DFT results

the calcium selenide CaSe2 (No. 15) was studied in r²SCAN, where its bulk modulus equals 43 GPa.
Ba1 Li2 O4 Si1 (No. 121) was studied in MACE-MPA-0 (machine-learned potential), where its bulk modulus equals 80 GPa.
Within HSE06, Ni4BPb (P4/mmm) is found to have a bulk modulus of 153 GPa.
Within PBEsol, the magnesium vanadium oxide MgV2O4 (No. 227) (with the lattice vectors of MgCo2O4) is found to have a bulk modulus of 247 GPa.
ordered Cd0.8Zn0.2S (No. 119) was studied in PET-MAD-S 1.6+D3(BJ) (machine-learned potential), where its bulk modulus equals 65 GPa.
Within PET-OMat-S (machine-learned potential), the strontium gold bismuth selenide SrAuBiSe3 (No. 11) is found to have a bulk modulus of 38 GPa.
the Zr-Nb-W compound Zr10NbW (No. 2) was studied in PBEsol, where its bulk modulus equals 101 GPa.
Within SevenNet-0 (machine-learned potential), the molybdenum zinc carbide Mo2ZnC (No. 166) is found to have a bulk modulus of 178 GPa.
the aluminum gold phosphide AlAu5P (No. 123) was studied in PBEsol, where its bulk modulus equals 139 GPa.
Within HSE12, the Zn-Rh compound ZnRh7 (No. 225) is found to have a bulk modulus of 271 GPa.
the Cu-Zn-Ga compound CuZnGa2 (No. 63) was studied in PBEsol, where its bulk modulus equals 89 GPa.
Within MACE-MPA-0 (machine-learned potential), the Fe-Pd-Ru compound FePd6Ru (No. 123) is found to have a bulk modulus of 179 GPa.
the yttrium niobium oxide Y3NbO7 (No. 62) was studied in r²SCAN, where its bulk modulus equals 139 GPa.
Within SevenNet-0 (machine-learned potential), L21 FeCo2Ga (under 6 GPa pressure) is found to have a bulk modulus of 191 GPa.
the strontium bismuth iodide Sr2BiI (No. 166) was studied in PBEsol, where its bulk modulus equals 23 GPa.
the yttrium indium aluminum nitride YInAl2N4 (No. 12) was studied in PBEsol, where its bulk modulus equals 203 GPa.
the Ta-W compound Ta4W5 (No. 164) was studied in PET-OMAD-S (machine-learned potential), where its bulk modulus equals 237 GPa.
Within PBEsol, Sc4InSnC2 (P-6m2) is found to have a bulk modulus of 95 GPa.
Within SevenNet-l3i5 (machine-learned potential), Ir4Ag3 (I4/mmm) is found to have a bulk modulus of 179 GPa.
Within MACE-MPA-0 (machine-learned potential), S1 Se1 Y1 (No. 8) is found to have a bulk modulus of 60 GPa.
In3As2Sb (Immm) was studied in PET-OMAD-S (machine-learned potential), where its bulk modulus equals 60 GPa.
Within PET-OMat-S (machine-learned potential), OsCuC5N6O (I4mm) is found to have a bulk modulus of 37 GPa.
Within LDA, the Zr-Pd-Pb compound ZrPdPb (No. 216) (with the lattice vectors of TiPdPb) is found to have a bulk modulus of 189 GPa.
Al1 In4 P4 Sb1 (No. 44) was studied in SevenNet-l3i5 (machine-learned potential), where its bulk modulus equals 59 GPa.
the rubidium thallium arsenide Rb2TlAs (No. 38) was studied in PBEsol, where its bulk modulus equals 15 GPa.
PbSrSTe (R3m) was studied in LDA, where its bulk modulus equals 50 GPa.
the strontium lutetium indium oxide Sr2LuIn3O8 (No. 166) was studied in MACE-MPA-0 (machine-learned potential), where its bulk modulus equals 114 GPa.
Within PBEsol, the Sc-Ir compound Sc4Ir3 (No. 166) is found to have a bulk modulus of 139 GPa.
rocksalt PbTe (No. 225) was studied in r²SCAN, where its bulk modulus equals 42 GPa. In the lab, it shows a bulk modulus of 41 GPa (rock-salt).
Ca1 O5 Sr1 Te1 (No. 8) was studied in PBEsol, where its bulk modulus equals 92 GPa.
B1 C1 Si2 Ti6 (No. 12) was studied in PET-OMat-S (machine-learned potential), where its bulk modulus equals 155 GPa.
Within r²SCAN, NaCrTe2 (P-3m1) is found to have a bulk modulus of 39 GPa.